DFT results

PBEsol+D3(BJ) run on Ga4Al4P5As3 [Pmm2] finished: threshold energy for strong absorption (10 per micrometer) = 2.582 eV, reflectance at 589 nm = 33.69 %, real part of the complex refractive index at 589 nm = 3.764, extinction coefficient κ (λ = 589 nm) = 0.100, real part of the complex refractive index at 193 nm = 1.215, extinction coefficient κ (λ = 193 nm) = 2.810
optPBE-vdW run on Bi2Ge2S5 [P-3m1], +2.4% biaxial strain in the (0001) plane finished: threshold energy for strong absorption (10 per micrometer) = 1.524 eV, reflectance at 589 nm = 52.84 %, real part of the complex refractive index at 589 nm = 5.688, extinction coefficient κ (λ = 589 nm) = 1.875, real part of the complex refractive index at 193 nm = 0.653, extinction coefficient κ (λ = 193 nm) = 1.336
TASK run on O3SnZr [Amm2] finished: threshold energy for strong absorption (10 per micrometer) = 4.351 eV, reflectance at 589 nm = 14.94 %, real part of the complex refractive index at 589 nm = 2.260, extinction coefficient κ (λ = 589 nm) = 0.000, real part of the complex refractive index at 193 nm = 2.908, extinction coefficient κ (λ = 193 nm) = 1.191
DFT-PBEsol run on Ba3O8V2 [R-3m], +1% uniaxial strain along [1-100], other dimensions held finished: threshold energy for strong absorption (10 per micrometer) = 3.938 eV, reflectance at 589 nm = 14.99 %, real part of the complex refractive index at 589 nm = 2.264, extinction coefficient κ (λ = 589 nm) = 0.000, real part of the complex refractive index at 193 nm = 2.506, extinction coefficient κ (λ = 193 nm) = 1.088
TASK run on O3SnZn [P4/mbm] finished: threshold energy for strong absorption (10 per micrometer) = 4.232 eV, reflectance at 589 nm = 11.03 %, real part of the complex refractive index at 589 nm = 1.995, extinction coefficient κ (λ = 589 nm) = 0.000, real part of the complex refractive index at 193 nm = 2.136, extinction coefficient κ (λ = 193 nm) = 0.533
HSEsol run on β-SnS [Cmcm], -0.8% uniaxial strain along [010] finished: threshold energy for strong absorption (10 per micrometer) = 1.532 eV, reflectance at 589 nm = 48.02 %, real part of the complex refractive index at 589 nm = 5.053, extinction coefficient κ (λ = 589 nm) = 1.498, real part of the complex refractive index at 193 nm = 1.365, extinction coefficient κ (λ = 193 nm) = 2.192 [measured: unstrained SnS (orthorhombic): refractive index 3.6 (single crystal, infrared, extrapolated to zero wavelength, excluding lattice and free-carrier parts, infrared reflection)]
TASK run on Sr4TaNbN2O6 [Amm2] finished: threshold energy for strong absorption (10 per micrometer) = 3.838 eV, reflectance at 589 nm = 14.27 %, real part of the complex refractive index at 589 nm = 2.186, extinction coefficient κ (λ = 589 nm) = 0.222, real part of the complex refractive index at 193 nm = 1.770, extinction coefficient κ (λ = 193 nm) = 0.866
hybrid DFT (HSE06) run on Al3InN6Sc2 [P1], on the lattice of Ga2Al3InN6 finished: threshold energy for strong absorption (10 per micrometer) = 4.821 eV, reflectance at 589 nm = 16.87 %, real part of the complex refractive index at 589 nm = 2.394, extinction coefficient κ (λ = 589 nm) = 0.000, real part of the complex refractive index at 193 nm = 3.072, extinction coefficient κ (λ = 193 nm) = 1.576
DFT (r2SCAN) run on Al2As3Ga2N [P-4m2], +2.25% biaxial strain in the (001) plane finished: threshold energy for strong absorption (10 per micrometer) = 1.808 eV, reflectance at 589 nm = 30.66 %, real part of the complex refractive index at 589 nm = 3.316, extinction coefficient κ (λ = 589 nm) = 0.708, real part of the complex refractive index at 193 nm = 1.696, extinction coefficient κ (λ = 193 nm) = 2.808
HLE17 run on SrZrTeO6 [P312], at 3 GPa finished: threshold energy for strong absorption (10 per micrometer) = 4.451 eV, reflectance at 589 nm = 9.530 %, real part of the complex refractive index at 589 nm = 1.893, extinction coefficient κ (λ = 589 nm) = 0.000, real part of the complex refractive index at 193 nm = 2.061, extinction coefficient κ (λ = 193 nm) = 0.524
B3PW91 run on HgMoO4 [P2/c] finished: threshold energy for strong absorption (10 per micrometer) = 4.024 eV, reflectance at 589 nm = 17.75 %, real part of the complex refractive index at 589 nm = 2.456, extinction coefficient κ (λ = 589 nm) = 0.000, real part of the complex refractive index at 193 nm = 2.047, extinction coefficient κ (λ = 193 nm) = 1.635
DFT (r2SCAN) run on Na2PbSe4Si [I-42m] finished: threshold energy for strong absorption (10 per micrometer) = 1.965 eV, real part of the complex refractive index at 589 nm = 3.447, real part of the complex refractive index at 193 nm = 1.586, extinction coefficient κ (λ = 193 nm) = 1.168
DFT (r2SCAN) run on Mg2ZrTiO6 [R3], +3% biaxial strain in the (11-20) plane, other dimensions held finished: threshold energy for strong absorption (10 per micrometer) = 4.115 eV, reflectance at 589 nm = 13.93 %, real part of the complex refractive index at 589 nm = 2.191, extinction coefficient κ (λ = 589 nm) = 0.000, real part of the complex refractive index at 193 nm = 2.217, extinction coefficient κ (λ = 193 nm) = 1.207
DFT (r2SCAN) run on Na2YAsO4 [P2/m] finished: threshold energy for strong absorption (10 per micrometer) = 3.796 eV, reflectance at 589 nm = 16.69 %, real part of the complex refractive index at 589 nm = 2.381, extinction coefficient κ (λ = 589 nm) = 0.002, real part of the complex refractive index at 193 nm = 2.301, extinction coefficient κ (λ = 193 nm) = 1.290
DFT-PBEsol run on O6Ta2Zn [P42/mnm], +1% biaxial strain in the (100) plane finished: threshold energy for strong absorption (10 per micrometer) = 3.436 eV, reflectance at 589 nm = 19.62 %, real part of the complex refractive index at 589 nm = 2.591, extinction coefficient κ (λ = 589 nm) = 0.000, real part of the complex refractive index at 193 nm = 1.599, extinction coefficient κ (λ = 193 nm) = 1.262
GW (G0W0 from r2SCAN) run on pyrite-type GeN2 finished: threshold energy for strong absorption (10 per micrometer) = 4.989 eV, reflectance at 589 nm = 17.80 %, real part of the complex refractive index at 589 nm = 2.460, extinction coefficient κ (λ = 589 nm) = 0.000, real part of the complex refractive index at 193 nm = 3.114, extinction coefficient κ (λ = 193 nm) = 0.467
DFT (r2SCAN) run on chalcopyrite AgGaS2 [I-42d] finished: threshold energy for strong absorption (10 per micrometer) = 2.974 eV, reflectance at 589 nm = 22.00 %, real part of the complex refractive index at 589 nm = 2.759, extinction coefficient κ (λ = 589 nm) = 0.140, real part of the complex refractive index at 193 nm = 2.570, extinction coefficient κ (λ = 193 nm) = 1.544 [measured: refractive index 2.32 (chalcopyrite)]
HSEsol run on HfS4Se2Sn2 [P-3m1] finished: threshold energy for strong absorption (10 per micrometer) = 2.676 eV, reflectance at 589 nm = 27.20 %, real part of the complex refractive index at 589 nm = 3.178, extinction coefficient κ (λ = 589 nm) = 0.084, real part of the complex refractive index at 193 nm = 2.691, extinction coefficient κ (λ = 193 nm) = 2.058
LAK run on Li2AgF3 [P-3m1], at 4.5 GPa finished: threshold energy for strong absorption (10 per micrometer) = 4.474 eV, reflectance at 589 nm = 6.733 %, real part of the complex refractive index at 589 nm = 1.701, extinction coefficient κ (λ = 589 nm) = 0.000, real part of the complex refractive index at 193 nm = 1.614, extinction coefficient κ (λ = 193 nm) = 0.601
DFT (r2SCAN) run on AlCuGa4Te8 [P-42m], +3% uniaxial strain along [001] finished: threshold energy for strong absorption (10 per micrometer) = 1.899 eV, reflectance at 589 nm = 33.36 %, real part of the complex refractive index at 589 nm = 3.582, extinction coefficient κ (λ = 589 nm) = 0.710, real part of the complex refractive index at 193 nm = 1.519, extinction coefficient κ (λ = 193 nm) = 2.231
DFT (r2SCAN) run on O6PbSn2Sr [I-42m], -1.5% biaxial strain in the (100) plane finished: threshold energy for strong absorption (10 per micrometer) = 4.180 eV, reflectance at 589 nm = 14.53 %, real part of the complex refractive index at 589 nm = 2.232, extinction coefficient κ (λ = 589 nm) = 0.000, real part of the complex refractive index at 193 nm = 2.119, extinction coefficient κ (λ = 193 nm) = 1.042
GW (G0W0 from HSE06) run on C2N4Si [Pn-3m], +3.6% biaxial strain in the (111) plane, other dimensions held finished: threshold energy for strong absorption (10 per micrometer) = 7.681 eV, reflectance at 589 nm = 4.056 %, real part of the complex refractive index at 589 nm = 1.504, extinction coefficient κ (λ = 589 nm) = 0.000, real part of the complex refractive index at 193 nm = 1.779, extinction coefficient κ (λ = 193 nm) = 0.000
HSE06+D3(BJ) run on AuCl3 [P21/c] finished: threshold energy for strong absorption (10 per micrometer) = 2.817 eV, reflectance at 589 nm = 16.78 %, real part of the complex refractive index at 589 nm = 2.388, extinction coefficient κ (λ = 589 nm) = 0.000, real part of the complex refractive index at 193 nm = 0.911, extinction coefficient κ (λ = 193 nm) = 0.225
DFT-PBEsol run on Bi2O6Te [Cmce], at 9 GPa finished: threshold energy for strong absorption (10 per micrometer) = 2.751 eV, reflectance at 589 nm = 21.58 %, real part of the complex refractive index at 589 nm = 2.734, extinction coefficient κ (λ = 589 nm) = 0.048, real part of the complex refractive index at 193 nm = 2.571, extinction coefficient κ (λ = 193 nm) = 1.502
DFT (r2SCAN) run on CaCrO4 [Imma] finished: threshold energy for strong absorption (10 per micrometer) = 2.928 eV, reflectance at 589 nm = 17.23 %, real part of the complex refractive index at 589 nm = 2.419, extinction coefficient κ (λ = 589 nm) = 0.000, real part of the complex refractive index at 193 nm = 2.395, extinction coefficient κ (λ = 193 nm) = 1.030
DFT (r2SCAN) run on C4CsCu2K [P4/mmm] finished: threshold energy for strong absorption (10 per micrometer) = 2.270 eV, reflectance at 589 nm = 18.51 %, real part of the complex refractive index at 589 nm = 2.458, extinction coefficient κ (λ = 589 nm) = 0.327, real part of the complex refractive index at 193 nm = 1.558, extinction coefficient κ (λ = 193 nm) = 0.348
DFT (r2SCAN) run on Al4CO4 [Cmc21], +2.25% shear strain between [010] and [100] finished: threshold energy for strong absorption (10 per micrometer) = 5.652 eV, reflectance at 589 nm = 8.339 %, real part of the complex refractive index at 589 nm = 1.812, extinction coefficient κ (λ = 589 nm) = 0.000, real part of the complex refractive index at 193 nm = 2.276, extinction coefficient κ (λ = 193 nm) = 0.395 [measured: unstrained Al4CO4 (orthorhombic): refractive index 1.985 (at 589 nm, least principal value)]
rev-vdW-DF2 run on F4In2Pb [I4/mmm] finished: threshold energy for strong absorption (10 per micrometer) = 2.407 eV, reflectance at 589 nm = 25.14 %, real part of the complex refractive index at 589 nm = 3.011, extinction coefficient κ (λ = 589 nm) = 0.019, real part of the complex refractive index at 193 nm = 1.532, extinction coefficient κ (λ = 193 nm) = 0.918
DFT (r2SCAN) run on orthorhombic CsPbBr3 [Pnma], -1.6% uniaxial strain along [010] finished: threshold energy for strong absorption (10 per micrometer) = 4.204 eV, reflectance at 589 nm = 12.51 %, real part of the complex refractive index at 589 nm = 2.094, extinction coefficient κ (λ = 589 nm) = 0.000, real part of the complex refractive index at 193 nm = 1.256, extinction coefficient κ (λ = 193 nm) = 1.489
GW (G0W0 from r2SCAN) run on AlSe [Pnnm] finished: threshold energy for strong absorption (10 per micrometer) = 3.450 eV, reflectance at 589 nm = 21.24 %, real part of the complex refractive index at 589 nm = 2.710, extinction coefficient κ (λ = 589 nm) = 0.000, real part of the complex refractive index at 193 nm = 2.624, extinction coefficient κ (λ = 193 nm) = 2.327
DFT-PBEsol run on AlB2LuO6 [R-3], +2.4% biaxial strain in the (0001) plane finished: threshold energy for strong absorption (10 per micrometer) = 6.006 eV, reflectance at 589 nm = 9.810 %, real part of the complex refractive index at 589 nm = 1.912, extinction coefficient κ (λ = 589 nm) = 0.000, real part of the complex refractive index at 193 nm = 2.586, extinction coefficient κ (λ = 193 nm) = 0.298
evGW0@r2SCAN run on Cs4NaLiB2P4 [Cm] finished: threshold energy for strong absorption (10 per micrometer) = 3.550 eV, reflectance at 589 nm = 14.76 %, real part of the complex refractive index at 589 nm = 2.248, extinction coefficient κ (λ = 589 nm) = 0.000, real part of the complex refractive index at 193 nm = 1.748, extinction coefficient κ (λ = 193 nm) = 1.207